DFT results

[transition-state theory on optB88-vdW//r2SCAN+rVV10 (no better than guessing on published processes)] bare Ru(0001) versus α-cristobalite SiO2(101) with 4.9 Si-H per nm², initial uptake of tricarbonyl(trimethylenemethane)ruthenium after the inhibitor aniline (100 Pa; a layer with a one-molecule gap in each cell wherever it stays), precursor partial pressure 10 Pa (remark: r2SCAN+rVV10 missed its lab check on sticking probabilities; first steps on ideal surfaces, not a film's selectivity; this approach missed its lab check on selectivity; uptake on H-terminated cristobalite may be too high; uptake on Ru(0001) may be too high): log10 of the uptake rate on Ru(0001) over that on H-terminated cristobalite (150 °C) = 18.9, log10 of the uptake rate on Ru(0001) over that on H-terminated cristobalite (250 °C) = 15.9, log10 of the uptake rate on Ru(0001) over that on H-terminated cristobalite (350 °C) = 13.8